DFT results

quartz (SiO2) (space group P3_221), H at an interstitial site paired with a missing Si atom (H_{i}–v_{Si}), charge -2, spin 1/2, about C1 symmetry, nucleus: O with 2 Si at 1.58 to 1.87 Å, 2.3 Å from the atom with the most spin by HSE06 -> isotropic ¹⁷O HFCC -61.7 MHz, anisotropic ¹⁷O hyperfine coupling constant b (A∥ = a + 2b) -12.2 MHz, ¹⁷O quadrupole coupling constant -5.75 MHz, EFG asymmetry parameter η 0.19, Voronoi spin population of the atom 0.070 electrons, N_s↑ − N_s↓ in the atom's PAW sphere 0.008 electrons